Relaxed structures from a DFT study of the reaction Si3H8* + Cl* → SiH3SiH2SiH2* + HCl* on Si-terminated NiSi2(111) precovered with 8.7 Cl per nm²

They can include metastable forms and reference structures, such as a clean host or a free molecule. Learned potentials proposed many of the starting structures, and made any amorphous part.

A slab (Cl10Ni36Si72), relaxed in rev-vdW-DF2 with the first 54 atoms held:
118
Lattice="11.5344 0 0 -5.7672 9.9891 0 0 0 32.5" pbc="T T F"
Si 0 2.22 6
Si 3.845 2.22 6
Si 7.69 2.22 6
Si -1.922 5.55 6
Si 1.922 5.55 6
Si 5.767 5.55 6
Si -3.845 8.879 6
Si 0 8.879 6
Si 3.845 8.879 6
Ni 1.922 1.11 6.785
Ni 5.767 1.11 6.785
Ni 9.612 1.11 6.785
Ni 0 4.44 6.785
Ni 3.845 4.44 6.785
Ni 7.69 4.44 6.785
Ni -1.922 7.769 6.785
Ni 1.922 7.769 6.785
Ni 5.767 7.769 6.785
Si 0 0 7.57
Si 3.845 0 7.57
Si 7.69 0 7.57
Si -1.922 3.33 7.57
Si 1.922 3.33 7.57
Si 5.767 3.33 7.57
Si -3.845 6.659 7.57
Si 0 6.659 7.57
Si 3.845 6.659 7.57
Si 1.922 1.11 9.139
Si 5.767 1.11 9.139
Si 9.612 1.11 9.139
Si 0 4.44 9.139
Si 3.845 4.44 9.139
Si 7.69 4.44 9.139
Si -1.922 7.769 9.139
Si 1.922 7.769 9.139
Si 5.767 7.769 9.139
Ni 0 0 9.924
Ni 3.845 0 9.924
Ni 7.69 0 9.924
Ni -1.922 3.33 9.924
Ni 1.922 3.33 9.924
Ni 5.767 3.33 9.924
Ni -3.845 6.659 9.924
Ni 0 6.659 9.924
Ni 3.845 6.659 9.924
Si 0 2.22 10.709
Si 3.845 2.22 10.709
Si 7.69 2.22 10.709
Si -1.922 5.55 10.709
Si 1.922 5.55 10.709
Si 5.767 5.55 10.709
Si -3.845 8.879 10.709
Si 0 8.879 10.709
Si 3.845 8.879 10.709
Si -1.906 3.302 12.286
Si 1.935 3.324 12.292
Si 5.782 3.306 12.265
Si -3.827 6.631 12.287
Si 0.036 6.645 12.308
Si 3.884 6.638 12.277
Si -5.75 9.963 12.289
Si -1.895 9.975 12.304
Si 1.958 9.964 12.279
Ni 3.85 2.222 13.017
Ni 7.705 2.192 13.029
Ni 5.801 5.505 13.027
Ni -3.839 8.846 13.043
Ni 3.882 8.845 13.041
Ni 0.004 2.19 13.054
Ni -1.908 5.513 13.055
Ni 1.979 5.546 13.06
Ni 0.054 8.872 13.07
Si 1.943 1.087 13.83
Si 0.053 4.426 13.776
Si -1.898 7.755 13.753
Si 5.774 1.126 13.874
Si 9.614 1.065 13.855
Si 7.706 4.399 13.892
Si 5.779 7.707 13.904
Si 1.977 7.754 13.915
Si 3.887 4.439 13.953
Si 3.825 2.244 15.402
Si 7.699 2.232 15.416
Si 5.857 5.447 15.42
Si 0.049 2.18 15.496
Si -1.836 5.545 15.49
Si 2.055 5.568 15.537
Si 3.899 8.811 15.456
Si -3.844 8.861 15.493
Si 0.022 8.951 15.501
Ni 0.113 4.425 15.995
Ni -1.883 7.791 15.974
Ni 1.957 1.094 16.093
Ni 9.646 1.055 16.11
Ni 5.721 1.198 16.175
Ni 7.858 4.441 16.175
Ni 5.801 7.668 16.18
Ni 1.894 7.835 16.186
Ni 3.946 4.431 16.3
Si 7.668 0.168 16.913
Si -1.732 3.28 16.904
Si -0.021 6.641 16.859
Si -3.736 6.717 16.934
Si -1.92 9.969 16.945
Si 1.959 3.323 16.995
Si -5.721 9.927 16.99
Si 5.224 2.97 17.595
Si 4.467 6.342 17.621
Cl 7.07 3.854 18.24
Cl 2.775 7.582 18.3
Cl -0.169 6.5 18.918
Cl -1.553 3.192 18.971
Cl 1.687 3.514 19.038
Cl -3.482 6.773 18.985
Cl -1.88 9.561 18.972
Cl 5.78 9.93 19.066
Cl 4.677 2.535 19.548
Cl 4.979 5.966 19.614
